Calculated properties

Crystal  Symmetry  Functional  Result
Ca2Fe2Co3C4  Fmmm, No. 69  DFT (r2SCAN)  mean Bader charge (Ca) 1.33 e; mean Bader charge (Fe) 0.57 e; mean Bader charge (Co) 0.30 e; mean Bader charge (C) -1.17 e
Hf4Ni15Al  P4/mmm  DFT (r2SCAN)  mean Bader charge (Hf) 1.60 e; mean Bader charge (Ni) -0.56 e; mean Bader charge (Al) 1.96 e
La8Sb3Te4Se  R-3m, No. 166  r²SCAN+rVV10  mean Bader charge (La) 1.54 e; mean Bader charge (Sb) -1.73 e; mean Bader charge (Te) -1.41 e; mean Bader charge (Se) -1.52 e
CePtSi2  Cmcm, No. 63  DFT (r2SCAN)  mean Bader charge (Ce) 1.54 e; mean Bader charge (Pt) -2.05 e; mean Bader charge (Si) 0.25 e